First-principles data

Within r2SCAN, C<sub>14</sub>H<sub>12</sub>F<sub>12</sub>I<sub>2</sub>N<sub>2</sub> [P-1] (at 2 GPa) (remark: doubtful) is found to have a mean electron effective mass of 7.17 m_e.
Within LAK, Ta3V3N10 [Amm2] (remark: doubtful) is found to have a mean electron effective mass of 1.00 m_e.
Within SevenNet-0 (machine-learned potential), YSc2InAs [P4/mmm] (remark: without LO-TO splitting) is found to have a highest zone-center phonon frequency of 399 cm-1.
Within r2SCAN, Hf3NbC2N2 [R3m] (remark: doubtful) is found to have a formation energy of -1.40 eV/atom.
rhombohedral CdO<sub>3</sub>Sn (-2.4% uniaxial strain along [1-100]) was studied in GW (G₀W₀@HSE06), where its calculated smallest direct gap equals 3.194 eV. When unstrained CdO3Sn (ilmenite, R-3) is measured, the band gap is 3.07 eV.
Within r2SCAN, Ir<sub>5</sub>Ta<sub>3</sub>Ti<sub>3</sub>W [Cmm2] is found to have a longest distance from Ta to its first shell of neighbours of 3.520 Å.
AgCu<sub>6</sub> [R-3m] was studied in BEEF-vdW, where its volume equals 13.3 Å³/atom.
ordered HgS<sub>0.5</sub>Te<sub>0.5</sub> [I-42d] was studied in PBEsol, where its shear modulus (Hill average) equals 14.57 GPa, its Young's modulus (Hill average) equals 39.83 GPa, its elastic constant C11 equals 60.82 GPa, its elastic constant C12 equals 44.10 GPa, its elastic constant C13 equals 44.50 GPa and its elastic constant C33 equals 60.23 GPa.
Gd<sub>4</sub>PSnTe<sub>2</sub> [P2/m] was studied in HSE06, where its calculated band gap equals 0.00 eV.
Within rVV10, Au<sub>2</sub>BrCl<sub>3</sub>Cs<sub>3</sub>I [I-4m2] (remark: doubtful: it includes the strain energy of another functional's geometry) is found to have a formation energy of -1.27 eV/atom.
AuO<sub>2</sub>Sr [C2/m] (-0.5% uniaxial strain along [010]) was studied in mBJ (remark: doubtful), where its mean electron effective mass equals 0.70 m_e.
C<sub>2</sub>Nb<sub>2</sub>SiTa<sub>2</sub> [R3m] (R3m order with 43% unlike pairs) was studied in r2SCAN, where its calculated band gap equals 0.00 eV.
C10H5ClF2P2OS [P-1] was studied in r2SCAN+D3(BJ) (remark: doubtful), where its hole mass (harmonic mean over directions) equals 3.116 m_e.
In2SeS [P2/m] was studied in HLE16, where its mean electronic relative permittivity equals 9.074 and its long-wavelength refractive index (mean over directions) equals 3.012.
Within rev-vdW-DF2, BaF<sub>6</sub>Pb [R-3] is found to have a calculated band gap of 3.27 eV.
Ag<sub>2</sub>Cl<sub>6</sub>GaNa [R3] was studied in PBEsol, where its bulk modulus equals 35 GPa.
Within rev-vdW-DF2, BaS<sub>3</sub>V [Pm-3m] (at 6 GPa) (remark: doubtful) is found to have a largest spin moment on one atom of 0.222 μB.
AgF<sub>4</sub>Pd [C2/m] was studied in HSE06, where its lowest optical phonon at the zone centre (negative if imaginary) equals 38.32 cm⁻¹.
Within TM, O<sub>8</sub>TaTi<sub>2</sub>Zr [P422] is found to have a calculated band gap of 0.00 eV.
Within LDA, Al<sub>4</sub>Fe<sub>5</sub>Mn [P4/mmm] (remark: doubtful) is found to have a lowest optical phonon at the zone centre (negative if imaginary) of 111.5 cm⁻¹.
Within LDA, C<sub>24</sub>H<sub>16</sub> [P2<sub>1</sub>] (at 8 GPa) (remark: doubtful: the gap is so narrow that the bands may be inverted) is found to have a mean electron effective mass of 0.78 m_e.
Within PBEsol, AlCo<sub>5</sub> [P-62m] (+2% biaxial strain in the (0001) plane, other dimensions held) is found to have an energy relative to the unstrained cell of 12.31 meV/atom and a mean in-plane stress, positive in tension of 9.073 GPa.
Within rev-vdW-DF2, SSe<sub>5</sub>Ti<sub>3</sub> [Cm] is found to have a formation energy of -1.21 eV/atom.
Within HSE06+D3(BJ), C<sub>10</sub>H<sub>24</sub>P<sub>2</sub>O<sub>4</sub> [C2/m] (+1% uniaxial strain along [001]) is found to have a calculated band gap of 4.86 eV.
NaBiTi2O6 [Cmm2] (on the lattice of NaBiSn2O6) was studied in BLYP (remark: doubtful), where its mean electron effective mass equals 1.22 m_e.
Within HSE06+D3(BJ), C2N2S3 [Pnma] (on the lattice of C2N2Se3) is found to have a lowest optical phonon at the zone centre (negative if imaginary) of 28.80 cm⁻¹.
Within SevenNet-l3i5 (machine-learned potential), Ag<sub>2</sub>Mg<sub>3</sub>P<sub>2</sub>Se [P4/mmm] is found to have a volume of 18.6 Å³/atom.
Au<sub>4</sub>W [R-3m] was studied in PBEsol, where its density of states within about 0.2 eV of the Fermi level equals 0.505 states/eV per atom.
Co<sub>2</sub>Fe<sub>3</sub>Pd<sub>2</sub> [I4mm] was studied in PBEsol, where its volume equals 12.2 Å³/atom.
Within HSE06+D3(BJ), Al<sub>2</sub>MgO<sub>6</sub>Sn [P-3m1] is found to have a calculated smallest direct gap of 1.512 eV and a median energy of the optical transitions of 12.09 eV.
AuCd<sub>3</sub>Sr<sub>2</sub> [Imm2] was studied in WC, where its density of states within about 0.2 eV of the Fermi level equals 0.674 states/eV per atom.
FePt4Zn [P4/mmm] was studied in PET-OMat-S (machine-learned potential), where its bulk modulus equals 189 GPa.